First-principles data

According to DFT-PBEsol, monoclinic Cs₂CdAsH (P2₁/m) has an incompressibility of 15 GPa.
According to TASK, NbSn2ReSe8 (Cm) has a calculated band gap of 0.00 eV.
According to DFT-PBEsol, a neutral Sb-on-S antisite in La4SbSe2S (Imma) (32-atom cell, from the pure elements) has a defect formation energy of 1.97 eV.
According to vdW-DF-C09, a neutral vacant Sb site (Va_Sb) (site 2 of 2) in monoclinic Au₄In₃Sn₃Sb₂ (Cm) (36-atom supercell, referenced to the pure elements) (remark: doubtful: it includes the strain energy of another functional's geometry) has a defect formation energy of 0.21 eV.
At the mBEEF level, rhombohedral CsOsF₆ (R3̄m) shows a largest on-site spin moment of 2.269 Bohr magnetons.
According to HSE03, a (010) slab of HfZr₃Nb (thickness ≈ 14 Å, indices referred to the ordered cell, Sc substituted for the outermost Zr) has an electronic DOS in a window of about ±0.2 eV centered on the Fermi energy of 1.166 states/eV per atom.
At the PET-OMat-S (machine-learned potential) level, cubic SrAuBi (F4̄3m) shows an E_f of -0.70 eV/atom.
According to DFT (r2SCAN), a (001)-oriented surface of CrB-type SrGe (film thickness 10.3 Å) has a mean nearest-neighbor separation of 2.910 Å, a separation of the film's two opposite outermost atomic planes of 8.894 Å and a shortest interatomic distance of 2.511 Å.
According to r2SCAN+D3(BJ), rhombohedral ScBiTe₃ (R3m) has an effective mass of electrons of 1.16 m_e.
At the hybrid DFT (HSE06) level, a neutral Cd-on-Te antisite (next to 1 Cd and 3 Pb) in PbCd2Te3 (Pmn21) (24-atom cell, from the pure elements) (remark: doubtful: it includes the strain energy of another functional's geometry) shows a defect formation energy of 1.89 eV.
At the hybrid DFT (HSE06) level, the (11-20) surface of AgGaTe2 (R3m) (11.1 Å film) shows a conduction band minimum below the vacuum level of 4.40 eV.
According to hybrid DFT (HSE06), monoclinic Sc₅ZrP₆ (C2/m) (remark: doubtful: it includes the strain energy of another functional's geometry) has an E_f of -1.70 eV/atom.
According to rVV10, a 2D form of triclinic NbSe₂IBr (P1̄) (N = 4 layers) has a calculated band gap of 0.83 eV.
At the DFT-PBEsol level, a (010)-oriented surface of monoclinic Sr₂Ag₂In (C2/c) (film thickness 9.1 Å) shows an electron work function of 2.99 eV.
According to DFT (LDA), a neutral vacant Pd site (Va_Pd) (site 1 of 5) in tetragonal ZrPd₁₄In (P4/mmm) (32-atom supercell, referenced to the pure elements) (remark: doubtful: it includes the strain energy of another functional's geometry) has a defect formation energy of 1.96 eV.
At the DFT (r2SCAN) level, a neutral vacant N site (Va_N) (site 5 of 6) in monoclinic HfTa₃N₆ (P2₁/m) (40-atom host supercell) shows a mean outward relaxation of the nearest neighbours around the defect of -0.001 Å and a maximum displacement of a host atom from its unrelaxed position of 0.297 Å.
At the HSE03 level, a sheet of TiSn4S5Se5 (Cm) (2 layers) (remark: doubtful) shows a conduction band minimum below the vacuum level of 5.57 eV.
According to PET-MAD-S 1.6 (machine-learned potential), Ca on the Ba site (Ca_Ba) in tetragonal BaLa₂ZnO₅ (I4/mcm) (site fraction 1/4) has a substitutional energy of 0.88 eV.
According to DFT-PBEsol, Si on the Bi site (Si_Bi) (8-fold site) in monoclinic RuBi₂O₆ (C2/m) (site fraction 1/8) has an electronic DOS in a window of about ±0.4 eV centered on the Fermi energy of 0.381 states/eV per atom.
At the hybrid DFT (HSE06) level, Ga4NP2As (Pmm2) shows a calculated largest E_g near the Fermi energy of 0.992 eV and a calculated HOMO-LUMO gap of 0.992 eV.
At the DFT (r2SCAN) level, monoclinic NbWTi₂C₄ (C2/m) shows an electronic DOS in a window of about ±0.4 eV centered on the Fermi energy of 0.331 states/eV per atom.
At the PET-OMat-S (machine-learned potential) level, VMoNi12In2 (I4/mmm) shows a cell volume per atom of 12.2 Å3/atom.
According to optB88-vdW, cubic Rb₂LaOsO₆ (Fm3̄m) has an electronic DOS in a window of about ±0.2 eV centered on the Fermi energy of 0.431 states/eV per atom.
At the hybrid DFT (HSE06) level, Bi on the Te site (Bi_Te) (site 5 of 10) in monoclinic Ta₄WTe₁₀ (Cm) (site fraction 1/30) (remark: doubtful: it includes the strain energy of another functional's geometry) shows a substitutional energy of 1.56 eV.
At the hybrid DFT (HSE06) level, a (112̄0)-oriented surface of trigonal Al₂BP₂As (P3m1) (film thickness 3.7 Å) shows a calculated lowest direct bandgap of 2.417 eV.
According to DFT (r2SCAN), C substituting for P in LaPd4P2 (P42/mnm) (1 in 8) has a lattice parameter a of 7.926 Å, a lattice parameter c of 3.684 Å, an average distance from the impurity site to the 6 nearest atoms of 2.390 Å and a ΔV_atom/V_atom of -1.257 %.
At the SevenNet-0 (machine-learned potential) level, orthorhombic Pb₄SeTe₂S (Cmmm) shows a cell volume per atom of 32.4 Å3/atom.
At the GW (G₀W₀@r2SCAN) level, a (010)-oriented surface of orthorhombic KLi₂Sb (Pmmn) (film thickness 14.0 Å) shows a calculated band gap of 2.32 eV.
At the HISS level, a (010)-oriented surface of monoclinic Rb₄NiO₄ (C2/m) (film thickness 6.3 Å) (remark: doubtful: this k-mesh is coarse for a metal) shows a conduction band minimum below the vacuum level of 0.43 eV.
At the DFT (r2SCAN) level, a (001) slab of AuBiTe (around 10 Å in thickness, indices relative to the ordered structure's axes) shows a conduction band minimum below the vacuum level of 4.24 eV.
At the HSEsol level, the (100) surface of Cs2NiH4 (I4/mmm) (9.1 Å film) shows a calculated lowest direct bandgap of 2.674 eV.
At the MACE-MPA-0 (machine-learned potential) level, orthorhombic Mn₂Fe₃Al₃ (Immm) shows a cell volume per atom of 11.7 Å3/atom.